Calculated properties

1. Ba3 Pt4 Zn7 (C2/m, monoclinic): DFT-r2SCAN ε2 at 0.5 eV excluding the intraband (Drude) term 64, ε2 at 0.75 eV excluding the intraband (Drude) term 45, ε2 at 1 eV excluding the intraband (Drude) term 35, ε2 at 1.25 eV excluding the intraband (Drude) term 24, ε2 at 1.5 eV excluding the intraband (Drude) term 20, ε2 at 2 eV excluding the intraband (Drude) term 16
2. Al1 Au2 Cd1 Li4 (P-4m2, tetragonal): DFT-r2SCAN ε2 at 3 eV excluding the intraband (Drude) term 2.9, ε2 at 5 eV excluding the intraband (Drude) term 6.3